First-principles data

r2SCAN-D4/SMD//B3LYP-D4 run on the aqueous cleavage of the Si-Cl bond of Si(OH)3-Cl by water, 3 further explicit waters, in pure water, associative path (remark: this method missed its lab check) finished: Gibbs energy of the reactant complex relative to the separated reactants (25 °C) = 0.4 kJ/mol, Gibbs energy of the first transition state relative to the separated reactants (Si-O forms, 25 °C) = 38.2 kJ/mol, Gibbs energy of the intermediate relative to the separated reactants (adduct, 25 °C) = 13.1 kJ/mol, Gibbs energy of the second transition state relative to the separated reactants (Si-Cl breaks, 25 °C) = 13.8 kJ/mol, Gibbs energy of the product complex relative to the separated reactants (25 °C) = -32.6 kJ/mol
ωB97X-D3(BJ) run on first-order saddle point on the gas-phase potential energy surface for HN(CH3)2 + cyclo[NHSiH2NHSiH2] → CH3N(CH3)SiH2NHSiH2NH2, singlet path; second reactant: a molecular model of a silazane ring of two Si; surface modeled: silicon nitride finished: H-N distance (breaking bond) = 1.14 Å, H-N Mayer bond order (breaking bond) = 0.67, Si-N distance (breaking bond) = 2.39 Å, Si-N Mayer bond order (breaking bond) = 0.34, H-N distance (forming bond) = 1.51 Å, H-N Mayer bond order (forming bond) = 0.31
PBEsol on r2SCAN geometries run on Si_Ru in a-Ru70Ta30, mean of the per-site values (remark: not checked against measurements; a learned potential made the glass) finished: substitution energy (against bulk Si and bulk Ru) = -1.37 eV
B2GP-PLYP-D3(BJ)//ωB97X-D3(BJ) run on H⁻ formation from gaseous BHFCl by electron-induced ion-pair dissociation, leaving BFCl⁺ (remark: not checked against measurements) finished: thermochemical threshold energy at 0 K = 11.79 eV
r2SCAN+rVV10 run on single Ir atom on freestanding pristine monolayer 1T-ZrS2, as adsorbed finished: Bader charge of Ir = -0.08 e, Hirshfeld moment of Ir = 0.54 μB, net spin moment = 1 μB, shortest Ir-S distance = 2.27 Å, shortest Ir-Zr distance = 2.82 Å
rev-vdW-DF2 run on bare α-Al2O3(0001), ordered monolayer of the phosphonic acid C12H24F3O3P (R-PO(OH)2 → RPO3H* + H*, R = 12,12,12-trifluorododecyl, H* on a surface anion), 2.56 molecules per nm², 1 per cell (remark: protons moved, so the layer isn't quite the equation's product; includes a rearrangement of the surface) finished: number of gauche bonds in the tails = 0 per cell, mean number of bonds to the surface = 3 per molecule, mean bond length from the molecule's O to the surface's Al = 1.82 Å
HSE06 ΔSCF run on layer of (001)-oriented m-HfO2 with an amorphous SiO2 underlayer, Hf atom (bonded to 6 O at 1.92 to 2.20 Å; 5.3 Å from the defect's centre; 1.2 Å into the monoclinic HfO2 from the interface) at interstitial H (charge +1; 1.5 Å into the amorphous SiO2 from the interface) in a stack (remark: atoms' shifts narrowly missed their lab check; one small model of the interface; the frozen core made Hf's shifts 21% too large in test molecules) finished: core-level Hf 4f binding-energy shift (relative to the same atom without the defect) = 0.24 eV
LAK on r2SCAN geometries run on amorphous In-Ga-Zn oxide (In:Ga:Zn = 4:2:3), H atom (of a hydroxyl; nearest O at 0.967 and 2.31 Å; its O has Zn at 1.97 Å (which has 4 O), In at 2.11 Å (5 O)) at interstitial H (charge +1; as a hydroxyl; nearest metals Zn at 2.5 Å, In at 2.6 Å, Ga at 2.6 Å, In at 3.3 Å and Ga at 3.4 Å) (remark: such values missed their lab check, which had only other elements; a learned potential made the glass; includes a lasting rearrangement of the glass) finished: quadrupole coupling C_Q of ²H = 0.301 MHz, field-gradient asymmetry η = 0.03